First-principles data

Crystal  Symmetry  Case  Theory  Result
TiIn3  I4/mmm  neutral In on the Ti site (In_Ti), 36 atoms per supercell  HISS  density of states within about 0.4 eV of the Fermi energy 0.336 states/eV per atom
SrCaNiZn  R3m  -  HISS  density of states within about 0.4 eV of the Fermi energy 0.514 states/eV per atom
TaW6Mo  Cmmm  -  r2SCAN+rVV10  density of states within about 0.4 eV of the Fermi energy 0.374 states/eV per atom
Y3NiAl3  P-1  neutral Ni interstitial (Ni_i), 28 atoms per supercell  optB88-vdW  density of states within about 0.4 eV of the Fermi energy 0.864 states/eV per atom
Au2GaSn2  Cmc2_1  In on the Ga site (In_Ga), 1-in-6 replacement  r2SCAN+D3(BJ)  density of states within about 0.4 eV of the Fermi energy 0.271 states/eV per atom
CeNiGa6  P4/mmm  neutral Ce vacancy defect (Vac_Ce), 32 atoms per supercell  DFT-r2SCAN  density of states within about 0.4 eV of the Fermi energy 0.880 states/eV per atom; maximum local spin moment 0.560 μ_B
Ti2CdAu  P2_1/m  -  DFT-r2SCAN  density of states within about 0.4 eV of the Fermi energy 0.685 states/eV per atom
L21 NbCo2Al  -  Ir on the Co site (Ir_Co), 1-in-16 replacement  HSEsol  density of states within about 0.4 eV of the Fermi energy 0.161 states/eV per atom; spin polarization P close to the Fermi level 73.23 %; net spin magnetic moment per cell 16 μ_B; maximum local spin moment 1.455 μ_B
V2Pd  Fd-3m  Cd on the Pd site (Cd_Pd), 1-in-8 replacement  DFT-PBEsol  density of states within about 0.4 eV of the Fermi energy 0.941 states/eV per atom
Sn2S3Te  P1  Se on the Te site (Se_Te) (site 1 of 2), 1-in-4 replacement  DFT-r2SCAN  density of states within about 0.4 eV of the Fermi energy 0.108 states/eV per atom
Au5Cu6Zn  Immm  Hg substituting for Au (site 2 of 3), 1 in 15  HISS  density of states within about 0.4 eV of the Fermi energy 0.222 states/eV per atom
Ti7BiGa4N4  P-3m1  widely separated impurity pair  DFT-HSE06  density of states within about 0.4 eV of the Fermi energy 0.337 states/eV per atom